compound	space group	case	theory	strain energy per atom [meV/atom]	half-trace of the in-plane stress tensor (compression negative) [GPa]
In₄GaP₃Sb₂	R3m	+0.8% biaxial strain parallel to (11-20)	r2SCAN meta-GGA	1.145	0.852